Computed values

r²SCAN run on Cr at the Mo/β-Si3N4 coincidence phase boundary, (110) plane of Mo against (0001) plane of β-Si3N4, one impurity atom per 1.05 nm², near-coincidence match of 15:2 surface cells, in-plane rotation 19.5°, misfit accommodated by straining Si3N4 3.6% and 1.5% (remark: not checked against measurements; an idealized interface, with no sites tried inside the Si3N4; the fracture surfaces are metastable) finished: surface segregation energy, substitutional solute in bulk Mo to the Mo fracture surface, negative if bound = -0.38 eV
r²SCAN run on Ar impurity in the Σ5 (001) twist GB of bcc Mo, one impurity atom per 0.99 nm² (remark: not checked against measurements) finished: solute segregation energy at the fracture surface, lowest-energy site of both surfaces, relative to a substitutional site in bulk Mo (negative means attraction to the surface) = -8.80 eV
r²SCAN run on P at the coincidence-site interface formed by joining Mo(110) to Ti(0001), one solute per 1.05 nm² of interface, lattice-matched at 15:14 surface cells with a 0.4° twist, mismatch strain of 1.4% and -0.6% taken up by Ti (remark: not checked against measurements; an idealized interface, with no sites tried inside the Ti; the partner has distorted; the host has moments that may be an artifact) finished: free-surface segregation energy E_seg (substitutional site in bulk Mo → Ti fracture surface, negative if bound) = -2.24 eV
r²SCAN run on Ni at the coincidence interface of Mo(110) with TiN(001), one solute atom per 0.84 nm², matched at 12:10 surface cells, rotated by 26.2°, TiN strained by -1.9% and -4.1% (remark: not checked against measurements; an idealized interface, with no sites tried inside the TiN; the fracture surfaces are metastable) finished: ΔE_seg^s, bulk Mo substitutional site → TiN fracture surface (negative if segregation is favored) = 1.40 eV